DFT results

| formula | space group | system | functional | calculated E_g [eV] |
|---|---|---|---|---|
| tetragonal ordered Sr0.5Ba0.5ZrO3 | P4/mmm | uniaxial strain ε = +0.75% along [100] | PBE0@PBE | 5.8 |
| trigonal ordered Ga0.5Al0.5N | P3m1 | biaxially strained by +3.6% in the (0001) plane | HSE06@PBE | 3.2 |